Calculated properties

nonpolar o-phase (Pbcn) Hf₀.₅Zr₀.₅O₂ (100) film with 6 layers of metal ions and vacuum on both sides, indexed with a = 4.9 Å, b = 5.7 Å, c = 5.2 Å, alternating Hf/Zr planes, -3% in-plane biaxial strain, unpassivated by LDA on r2SCAN+rVV10 geometries (remark: not checked against measurements; it may have no barrier to the lower form; only metastable) → surface energy (mean of both faces, relative to the equally strained crystal) 2.16 J/m², energy relative to the bulk monoclinic (P21/c) phase without strain 819.9 meV per cation, magnitude of the difference between its faces' vacuum levels 0.26 eV
substrate-free TiO₂ film (tetragonal rutile, P42/mnm) with (001) orientation and 10 layers of cations, 4 × (one O → 2 F) per face, 2×2 cell, 84 Å² by LDA on r2SCAN+rVV10 geometries (remark: not checked against measurements) → surface energy (mean of both faces, relative to the crystal and free HF and H2O at 0 K) -0.10 J/m², energy change from the bare film (per O replaced by 2 F, taking up HF and giving off H2O, negative if favorable) -2.213 eV, magnitude of the difference between its faces' vacuum levels 0.02 eV
cubic TiN (titanium nitride) (Fm-3m, No. 225), (7 11 9) free surface, stepped surface vicinal to Ti-ended (111), unreconstructed, PBEsol ground-state edge termination at mid-range μ, 3-fold coordinated Ti as least-coordinated atom, 1 more N atom per period than bulk and terraces by LDA on rescaled PBEsol geometries (remark: not checked against measurements) → surface energy (chemical potentials midway between the pure elements' limits) 3.94 J/m²
unsupported (10-10)-oriented slab of 4 cation layers from the P-3m1 hexagonal polymorph of La₂O₃, indexed with a = 3.9 Å, b = 3.9 Å, c = 6.1 Å, (2×1) slab, each surface with 2 adsorbed H₂O per 48 Å² by HSE06 on r2SCAN+rVV10 geometries (remark: the same calculation in r2SCAN+rVV10 missed its lab check) → surface energy (mean of both faces, relative to the crystal and free H2O at 0 K) -0.07 J/m²
W (Im-3m), (501) surface, unreconstructed, vicinal to (100) by r2SCAN+rVV10 on rescaled PBEsol geometries (remark: not checked against measurements) → surface energy 4.58 J/m² [measured: W (bcc, Im-3m): mean surface energy 2.8 J/m²]
a free-standing (100) film of 6 cation layers cut from polar orthorhombic (Pca21) HfO2, polar axis c, bare by r2SCAN+rVV10 (remark: not checked against measurements; it may have no barrier to the lower form; only metastable) → surface energy (mean of both faces) 1.99 J/m², energy relative to the bulk monoclinic (P21/c) phase 566.9 meV per cation, energy above the lowest structure found for this film 16 meV per cation, magnitude of the difference between its faces' vacuum levels 0.00 eV
isolated slab with 6 metal-atom layers built from bulk ferroelectric Pca21 ZrO₂ in the (001) orientation, spontaneous polarization along c, (1×2) supercell, 1 O²⁻/53 Å² shifted from the − face to the + face by r2SCAN+rVV10 (remark: not checked against measurements; it may have no barrier to the lower form; only metastable) → surface energy (mean of both faces) 2.11 J/m², energy relative to the bulk monoclinic (P21/c) phase 620.1 meV per cation, energy above the lowest structure found for this film 48 meV per cation, vacuum level at the polarization's positive face minus that at its negative face -0.55 eV
(010)-cut slab of θ-Al₂O₃ (C2/m) with 10 cationic layers and vacuum on both sides, orientation given for a 11.8 × 2.9 × 5.6 Å bulk cell, each surface carrying 3 adsorbed HF per 64 Å² by r2SCAN+rVV10 (remark: not checked against measurements) → surface energy (mean of both faces, relative to the crystal and free HF at 0 K) 0.30 J/m², energy relative to the bulk α (corundum, R-3c) phase and free HF at 0 K 136.1 meV per cation, energy of the crystal that it was cut from relative to the bulk α (corundum, R-3c) phase 76.9 meV per cation, energy change from the bare film (per HF taken up, negative if favorable) -2.463 eV
unsupported orthorhombic GeO₂(100) film (α-PbO₂ type, Pbcn, 6 cation layers), orientation given for a 4.3 × 5.3 × 4.8 Å bulk cell, each surface carrying 1 adsorbed HF per 25 Å² by one-shot HSE06 on r2SCAN+rVV10 orbitals and geometries (remark: not checked against measurements) → surface energy (mean of both faces, relative to the crystal and free HF at 0 K) 0.35 J/m², energy relative to the bulk rutile (P42/mnm) phase and free HF at 0 K 207.2 meV per cation, energy of the crystal that it was cut from relative to the bulk rutile (P42/mnm) phase 115 meV per cation, energy change from the bare film (per HF taken up, negative if favorable) -2.052 eV
a free-standing (100) film of 3 cation layers cut from α-PbO2-type (Pbcn) SnO2, indexed on a 4.7 × 5.7 × 5.2 Å cell, bare by r2SCAN+rVV10 (remark: not checked against measurements) → surface energy (mean of both faces) 2.12 J/m², energy relative to the bulk rutile (P42/mnm) phase 1361.9 meV per cation, energy of the crystal that it was cut from relative to the bulk rutile (P42/mnm) phase 41.3 meV per cation, magnitude of the difference between its faces' vacuum levels 0.00 eV
cubic Co (cobalt) (Fm-3m, No. 225), (1 1 1) slab, reconstruction not included by r2SCAN+rVV10 on rescaled PBEsol geometries (remark: not checked against measurements) → surface energy 2.70 J/m² [measured: Co (Fm-3m): mean surface energy 2.282 J/m² (high temperature, near melting point)]